First-principles data

## amorphous SiO2 of low density, one H2 molecule, at one cell's lowest site, centred 2.75 Å from the nearest atom of the undisturbed glass, closest contact H to O 2.54 Å, at rest
r2SCAN+rVV10 results
remark: the glass is a bond-switching model
QTAIM charge of the molecule: 0.01 e
bond length r of the molecule: 0.745 Å
displacement of the most displaced atom of the amorphous host: 0.05 Å
strain energy E_strain of the host glass: 0.01 eV

## organosilicate glass (SiCOH) with one methyl group to each Si (modelled as Si22C22O33H66), one HCl molecule, at one cell's bottleneck, centred 1.46 Å from the nearest atom of the undisturbed glass, closest contact H to H 2.29 Å, at the transition state
r2SCAN+rVV10 results
remark: the glass is a bond-switching model; the top is approximate, as no saddle converged
QTAIM charge of the molecule: 0.00 e
bond length r of the molecule: 1.282 Å
displacement of the most displaced atom of the amorphous host: 2.45 Å
strain energy E_strain of the host glass: 0.23 eV
strain energy not recovered on removing the gas: 0.09 eV

## amorphous Si2N2O, one triplet O2 molecule, at one cell's bottleneck, centred 1 Å from the nearest atom of the undisturbed glass, closest contact O to O 2.14 Å, at the transition state
r2SCAN+rVV10 results
remark: a learned potential made the glass; the search can miss sites where the gas takes an electron or reacts; for the intact gas, which may also react with the glass; the gas reacts beyond the saddle; the gas is partly an ion, which semilocal DFT favours; another electronic state may be lower
QTAIM charge of the molecule: -0.38 e
retained fraction of the free molecule's spin moment, m/m_free: 0.81
bond length r of the molecule: 1.267 Å
displacement of the most displaced atom of the amorphous host: 1.12 Å
strain energy E_strain of the host glass: 2.85 eV

## hydrogenated amorphous carbon with 36 atomic percent hydrogen (simulated as C₉₆H₅₄), one CO molecule, saddle point at a single cell's diffusion bottleneck, whose center is 1.75 Å from the closest atom of the guest-free glass, closest contact d(O–H) = 1.78 Å
r2SCAN+rVV10 results
remark: the glass is a bond-switching model; for the intact gas, which may also react with the glass
QTAIM charge of the molecule: -0.16 e
bond length r of the molecule: 1.157 Å
displacement of the most displaced atom of the amorphous host: 0.54 Å
strain energy E_strain of the host glass: 0.48 eV

## amorphous phosphosilicate with a 1:8 phosphorus-to-silicon atom ratio (represented by Si₃₂P₄O₇₄), one NH3 molecule, at one cell's bottleneck, in a ring of 11 Si, 1 P and 12 O atoms, centred 1.79 Å from the nearest atom of the undisturbed glass, closest contact N to Si 1.94 Å, at the transition state
r2SCAN+rVV10 results
remark: the glass is a bond-switching model
QTAIM charge of the molecule: 0.07 e
maximum bond length in the molecule: 1.026 Å
displacement of the most displaced atom of the amorphous host: 0.65 Å
strain energy E_strain of the host glass: 2.34 eV

## amorphous Si4O5N2, one HCl molecule, at one cell's lowest site, centred 2.72 Å from the nearest atom of the undisturbed glass, closest contact H to O 2.23 Å, at rest
r2SCAN+rVV10 results
remark: a learned potential made the glass; for the intact gas, which may also react with the glass
QTAIM charge of the molecule: 0.02 e
bond length r of the molecule: 1.290 Å
displacement of the most displaced atom of the amorphous host: 0.20 Å
strain energy E_strain of the host glass: 0.11 eV

## a-Al₂O₃, one N2 molecule, guest stationary in the most stable position of one cell, its centre 2.38 Å from the nearest atom of the empty glass, nearest guest–host pair N–Al at 2.24 Å
r2SCAN+rVV10 results
remark: a learned potential made the glass; for the intact gas, which may also react with the glass
QTAIM charge of the molecule: -0.13 e
bond length r of the molecule: 1.112 Å
displacement of the most displaced atom of the amorphous host: 0.22 Å
strain energy E_strain of the host glass: 0.25 eV

## hydrogenated a-SiCN containing 21 atom % H (Si₄₆N₃₂C₂₆H₂₈ supercell), one CO2 molecule, at the saddle point in the ring of 10 Si, 6 C and 4 N atoms forming one cell's bottleneck, centered 1.66 Å from the closest atom of the undeformed glass, with a closest contact of 2.18 Å between O and H
r2SCAN+rVV10 results
remark: the glass is a bond-switching model; for the intact gas, which may also react with the glass
QTAIM charge of the molecule: -0.05 e
maximum bond length in the molecule: 1.173 Å
displacement of the most displaced atom of the amorphous host: 0.75 Å
strain energy E_strain of the host glass: 0.37 eV

## Si₄₂C₁₀O₆₄ model of amorphous silicon oxycarbide containing 9 at.% carbon and no hydrogen, one CH4 molecule, guest stationary in the most stable position of one cell, its centre 3.49 Å from the nearest atom of the empty glass, nearest guest–host pair H–O at 2.76 Å
r2SCAN+rVV10 results
remark: the glass is a bond-switching model
QTAIM charge of the molecule: 0.00 e
maximum bond length in the molecule: 1.093 Å
displacement of the most displaced atom of the amorphous host: 0.01 Å
strain energy E_strain of the host glass: 0.00 eV

## amorphous Si₄₄N₆₂H₂₆ (a model of SiN:H at 20 at.% H concentration), one CO molecule, guest stationary in the most stable position of one cell, its centre 2.11 Å from the nearest atom of the empty glass, nearest guest–host pair C–H at 2.05 Å
r2SCAN+rVV10 results
remark: the glass is a bond-switching model; for the intact gas, which may also react with the glass
QTAIM charge of the molecule: -0.08 e
bond length r of the molecule: 1.142 Å
displacement of the most displaced atom of the amorphous host: 0.34 Å
strain energy E_strain of the host glass: 0.15 eV

## a-SiOₓ (x = 1.75, Si₄₀O₇₀ model), one H2 molecule, saddle point at a single cell's diffusion bottleneck, in an Si8O7 ring, centered 2.58 Å from the closest atom of the guest-free glass, closest contact d(H–O) = 2.63 Å
r2SCAN+rVV10 results
remark: the glass is a bond-switching model
QTAIM charge of the molecule: 0.01 e
bond length r of the molecule: 0.740 Å
displacement of the most displaced atom of the amorphous host: 0.09 Å
strain energy E_strain of the host glass: 0.02 eV

## Si₄₀O₄₀N₁₈C₁₀H₁₄ model of amorphous SiOCN with 11 at.% hydrogen, one H2 molecule, at rest in the deepest energy well of a single cell, centered 2.63 Å from the closest atom of the undisturbed matrix, with a closest H–H contact of 2.58 Å
r2SCAN+rVV10 results
remark: the glass is a bond-switching model
QTAIM charge of the molecule: 0.00 e
bond length r of the molecule: 0.747 Å
displacement of the most displaced atom of the amorphous host: 0.05 Å
strain energy E_strain of the host glass: 0.00 eV